Simulation summary

Au2InSb (P4/mmm) by DFT (PBEsol) → cell volume per atom 20.8 Å3/atom
Sn2GeSiO8 (Cmmm), -2% uniaxial strain along [010] by rigid-ion Morse (force field) → strain-induced change in total energy 6.486 meV atom⁻¹, σ_uniaxial (tensile > 0) -10.36 GPa
BiCuSeO (P4/nmm), -1.6% uniaxial strain along [100] by DFT (PBEsol) → calculated direct band gap 0.196 eV
Cu2CrOF4 (Cmcm) by r2SCAN meta-GGA → magnetic moment per atom 0.25 μB/atom